First-principles data

CH3C(CH3)O* on Cu(111) | rev-vdW-DF2 (remark: this method missed its lab check on binding energies) | harmonic Gibbs free energy of adsorption at 10 Pa and 200 °C: 0.76 eV | harmonic Gibbs free energy of adsorption at 10 Pa and 300 °C: 1.00 eV | harmonic Gibbs free energy of adsorption at 10 Pa and 400 °C: 1.23 eV
polar orthorhombic (Pca21) Hf0.5Zr0.5O2 with Sc on 6.25% of the cation sites and compensating vacancies on 1.56% of the O sites, (001) film at -3% biaxial strain, one quasi-random Hf15Zr15Sc2O63 cell, uniform polarization reversal with the polar and spacer layers swapping roles | r2SCAN+rVV10 (remark: this method missed its lab check; real films switch at far lower fields) | theoretical intrinsic coercivity from the steepest slope of the polarization-reversal path, forward: 11.8 MV/cm | theoretical intrinsic coercivity from the steepest slope of the polarization-reversal path, backward: 11.8 MV/cm
(2×2)-O_hcp/Ru(0001) at θ_O = 0.25, I atom (in ITi; bonded to Ti) of reacted TiI4 (split into ITi (on O and Ru) and 3 × I (on Ru)), surface concentration Γ = 0.99 nm⁻² | RPBE ΔSCF on r2SCAN+rVV10 geometries (remark: not checked against measurements; other products may be lower) | core-level I 3d5/2 binding-energy shift (relative to I bonded to Ti in gaseous titanium tetraiodide, after adding the adsorbate-free surface's work function): -1.95 eV
gas-phase dissociation MoCp(CO)3⁺ → MoCp(CO)2⁺ + CO | ωB97M-V//ωB97X-D3(BJ) (remark: not checked against measurements; far from the other functionals; a ground state's spin is unsure) | ΔE_diss(0 K): 1.57 eV